## HfZrTiSe₆ [Cm, no. 8], -1% [100] uniaxial strain
HSE06+D3 results
calculated band gap: 0.5 eV

## Cs₂AuBi [Cmcm, no. 63], under biaxial strain of +3% in the (001) plane
PBEsol results
calculated band gap: 0.9 eV

## Ti2Se5S [Pm]
HSE06+D3(BJ) results
calculated band gap: 0.6 eV

## RhAs [Pnma]
WC results
calculated band gap: 0.0 eV
lab value: band gap = 0 eV (B31, a metal, no gap)

## Zr₅N₄ [R-3m, no. 166], at p = 10 GPa
HLE17 results
calculated band gap: 0.0 eV

## In₃Ga₅N₅As₃ [Pmm2, no. 25]
HSE06 results
calculated band gap: 0.0 eV

## C2I4O2Pt2 [C2/c], at 2 GPa
HSE06+D3(BJ) results
calculated band gap: 2.4 eV

## Pb₂Zn₃S₂Se₃ [Imm2, no. 44]
B3LYP results
calculated band gap: 1.2 eV

## MgHg₂Be₂Te₅ [R3m, no. 160]
r²SCAN-L results
calculated band gap: 0.8 eV

## Pt₅ZnAl₂ [Cmmm, no. 65]
r²SCAN+rVV10 results
calculated band gap: 0.0 eV

## LaYFe₂CSi₂ [Cm, no. 8]
HSE12 results
calculated band gap: 0.0 eV

## OsIn₃ [P4₂/mnm, no. 136]
HSE06 results
calculated band gap: 0.8 eV

## AgCu3 [C2/m], +2.4% biaxial strain in the (001) plane, other dimensions held
v2-sregTM results
calculated band gap: 0.0 eV

## CuTi₂Sb₃ [P-4m2, no. 115], at the lattice parameters of CuTa₂Sb₃
HSE06 results
calculated band gap: 0.0 eV

## Cu₂CdIn₂Se₅ [Cm, no. 8]
HSE06 results
calculated band gap: 0.6 eV

## La2AsBr2 [P-3m1]
vdW-DF-C09 results
calculated band gap: 0.0 eV

## CdO [Fm-3m, no. 225], +2% biaxial (110) strain at constant perpendicular cell length
HSE06 results
remark: doubtful
calculated band gap: 0.8 eV
lab value: unstrained CdO (Fm-3m): optical gap = 2.5 eV (direct)

## Fe [Fm-3m]
WC results
calculated band gap: 0.0 eV
lab value: Fe (phase not stated): band gap = 0 eV (a metal, no gap)

## BeHg5S4Te2 [P3m1], on the lattice of BeCd5S4Te2
WC results
calculated band gap: 0.0 eV

## Na₂CdSiSe₄ [I-42m, no. 121]
HSE06 results
calculated band gap: 2.1 eV

## SeS [P1, no. 1], at p = 1.5 GPa
HSEsol results
calculated band gap: 2.1 eV

## CsGeSb [P6₃mc, no. 186]
HSE06 results
calculated band gap: 0.4 eV

## Rh₃ReAs₄ [Pm, no. 6], under biaxial strain of -1% in the (001) plane
HSE06 results
calculated band gap: 0.0 eV

## Au₇Cu [Fmmm, no. 69]
PBEsol results
calculated band gap: 0.0 eV